V_N near the SiO2/GaN interface on the polar faces of GaN, GaN (000-1) N-face against SiO2, interface 2, 3.2 Å into GaN, site bonded to 4 Ga by HSE06 (remark: one site in one model) => total spin moment in charge state +1 0.00 μ_B, shortest distance between Ga atoms on opposite sides of the vacancy, charge state +1 3.03 Å
the third transition state in the aqueous oxidation of the Si-Si bond of Si(OH)2-Si on an edge of a ten-atom cage cut from silicon and capped with H, as on a (100) face (a cluster model of silicon) by H2O2 with F⁻, 3 further explicit waters, etchant at 1 mol/L, its parts already together, multistep oxidation; at this point: Si-O forms, O-O breaks and 2 H transfers by ωB97M-V/SMD//B3LYP-D4 => intrinsic atomic orbital (IAO) charge on the Si center 1.60 e, intrinsic atomic orbital (IAO) charge of the departing silicon -0.31 e
hydroxylated monoclinic ZrO2 (-111) with a bridging OH coverage of 4.5 per nm², ordered monolayer of the aminosilane C12H29NSi (O-H* + R-SiMe2(NMe2) → O-SiMe2R* + HNMe2, R = octyl), coverage 2.25 molecules nm⁻², 1 per surface cell by r2SCAN+rVV10 on rev-vdW-DF2 geometries (remark: this kind of calculation missed its lab check; such changes were mostly too negative; includes a rearrangement of the surface) => work function shift ΔΦ on coating (vacuum-level step, excluding band bending) 0.20 eV
SiO2(101) (α-cristobalite, 4.9 single silanols/nm²), band of the C-C stretch of CH3 bonded to C (mixed with the C-C stretch of CH bonded to two C and Ru; the higher in wavenumber of 2 such; one mode per cell) at the reacting site after the step O-H* + Ru(EtCp)(dmpd) → O-Ru(dmpd)* + EtCpH (dmpd = 2,4-dimethylpentadienyl), computational cell 1.6 nm² in area by PBEsol (remark: not checked against measurements; the product may have lower forms; rough, from few k-points) => IR intensity per cell summed over both in-plane directions 0.1 km/mol
bixbyite In2O3 [Ia-3], Ga on the In site next to C on the O site, charge +2, C1 symmetry, local vibrational mode: the highest of 3 found about its light atoms, an asymmetric O-C-O stretch by r2SCAN (remark: its lab check passed, but had no case like this) => harmonic isotope shift ν(¹³C) − ν(¹²C) for substitution of the defect C atom -38.2 cm^-1
bare AlN(10-10), surface Al atom (bonded to 4 N; 0.1 Å above the adsorbate-free surface's top heavy atom) beside reacted F2 (split into 2 × F (on Al)), coverage 1.08 per nm² by HSE06 ΔSCF on r2SCAN+rVV10 geometries (remark: its lab check passed, but had no case like this; other products may be lower) => XPS chemical shift of Al 2p3/2 from the substrate component 0.88 eV
CoSi2 [Fm-3m], vacancy-assisted Zn migration, Si-site substitutional–vacancy pair, vacancy also on the Si site by optB86b-vdW on r2SCAN geometries (remark: not checked against measurements; a structure wasn't relaxed in its final electronic state; an upper bound; activation energies built on it missed their lab check) => migration barrier in all three dimensions 1.37 eV, maximum saddle-point energy of the dopant-moving jumps, with the lowest dopant–vacancy pair as zero 0.88 eV
the aqueous cleavage of the Si-N bond of Si(NH2)3-NH2 (a cluster model of silicon nitride) by H3PO4, 4 further explicit waters, etchant at 1 mol/L, associative path by r2SCAN-D4/SMD//B3LYP-D4 (remark: this method missed its lab check; in ωB97M-V/SMD it lies below a neighboring minimum, so is no barrier from that side) => relative Gibbs energy of the third transition state (hydrogen transfer, 25 °C, separated reactants = 0) -89.3 kJ/mol
C [Fd-3m], substitutional Ge dopant next to a substitutional B dopant, lowest formation energy configuration for each q by r2SCAN (remark: the pair may not be bound) => defect relaxation volume in charge state -1 at E_F = E_VBM 12.7 Å3, ΔV_rel (q = -1, E_F = E_C) 11.9 Å3, change in formation energy per unit tensile biaxial strain in the (001) plane for charge state -1 with the Fermi level at the valence band maximum -638 meV/%, dE_f/dε for uniaxial stress ∥ [110] (ε > 0 in tension, q = -1, E_F = E_VBM, min. over orientations) -316 meV/%, formation energy change per unit tensile strain under [110] uniaxial stress, highest value over orientations, q = -1, E_F at the valence band maximum -314 meV/%
rutile TiO2 [P42/mnm], Fe on the Ti site, charge -1, spin 5/2, about D2h symmetry, nucleus: Ti with 6 O at 1.90 to 2.05 Å, 3.51 Å from the atom with the most spin, mean of 4 alike by HSE06 (remark: hardly checked against measurements for such a metal) => smallest-magnitude principal value of the ⁴⁷Ti hyperfine tensor -0.22 MHz, ⁴⁷Ti hyperfine matrix eigenvalue with the second-largest absolute value -0.32 MHz, principal titanium-47 hyperfine parameter of greatest magnitude -0.67 MHz, core contribution to A_iso(⁴⁷Ti) 0.12 MHz
amorphous Al2O3 on amorphous In3GaZn2O8, O atom (bonded to 2 Al at 1.70 to 1.72 Å with an angle of 145°; 2.6 Å from the defect's centre; 1.8 Å into the amorphous Al2O3 from the interface) at an O vacancy (charge 0; 0.6 Å into the amorphous In3GaZn2O8 from the interface) in a stack by PBEsol ΔSCF on HSE06 geometries (remark: atoms' shifts narrowly missed their lab check; one small model of the interface) => O 1s CLS vs. the same atom with the defect absent 0.10 eV, O 1s chemical shift due to initial-state effects, relative to the same atom in the defect-free system 0.37 eV, final-state contribution to the O 1s core-level shift relative to the same atom without the defect -0.27 eV
gaseous In(SiH3)3, name: tris(silyl)indium by binary-encounter-Bethe (BEB) theory on G0W0 levels//ωB97X-D3(BJ) (remark: not checked against measurements) => total cross section for ionization by electron impact at 10 eV 0.470 Å², total cross section for ionization by electron impact at 12 eV 1.43 Å², total cross section for ionization by electron impact at 15 eV 4.52 Å², total cross section for ionization by electron impact at 20 eV 9.42 Å², total cross section for ionization by electron impact at 30 eV 15.4 Å², total cross section for ionization by electron impact at 50 eV 19.0 Å²